DFT results

transition-state theory on ωB97M-V//r²SCAN+rVV10 gives dicarbonyl(cyclopentadienyl)cobalt adsorbed on a full inhibitor layer of bis(dimethylamino)dimethylsilane (bound by SiMe2(NMe2)2 + H* → SiC4H12N* + C2H7N; 2.1 per nm²), less one molecule per cell, on a-SiO2 (4.1 OH/nm²) (10 Pa gas pressure, 1.45 nm² cell) (remark: not checked against measurements; one patch of a glass that a learned potential made; the reference layer relaxed to a lower form; the slab has a lower form; with estimated vibrations) a log10 θ_eq of the intact molecule at 250 °C, neglecting reactions of -7.1.
transition-state theory on optB88-vdW//r²SCAN+rVV10 predicts that Mo(CO)6 adsorbed on a full inhibitor layer of 1-hexyne (bound by BuCCH → C6H9* + ½ H2; 5.6 per nm²), less one molecule per cell, on pristine (100) surface of TiN (10 Pa gas pressure, 1.78 nm² cell) (remark: not checked against measurements; with estimated vibrations) has a log10 θ_eq of the intact molecule at 250 °C, neglecting reactions of -5.8.
transition-state theory on rev-vdW-DF2//r²SCAN+rVV10 predicts that tris(cyclopentadienyl)lanthanum adsorbed on a full inhibitor layer of aniline (bound by aniline + OH* → C6H6N* + H2O; 4.2 per nm²) on amorphous HfO2 with 6.7 OH per nm² (1.19 nm² cell, gas at 10 Pa) (remark: not checked against measurements; one patch of a glass that a learned potential made; with estimated vibrations) has a log10 θ_eq of the intact molecule at 250 °C, neglecting reactions of -7.2.